a-SiO$_2$ slab with 4.1 surface OH per nm², reaction O-H* + HfCp2Cl2 → O-Hf(C5H5)Cl2* + CpH (HfCp2Cl2 = dichlorobis(cyclopentadienyl)hafnium) at a full inhibitor layer of acetic acid (bound by AcOH + OH* → C2H3O2* + H2O; 3.4 per nm²), simulation cell cross-section 1.45 nm² by r²SCAN+rVV10 (remark: not checked against measurements; a spectator ligand has slipped on or left its metal; one patch of a glass that a learned potential made; the slab has a lower form) => energy of the transition state with respect to the separated reactants 2.53 eV, energy barrier with respect to the adsorbed state 3.47 eV, increase in TS energy caused by the inhibitor, relative to the uninhibited surface, each at its best site 2.46 eV, reaction energy before product desorption, relative to the separated reactants 1.33 eV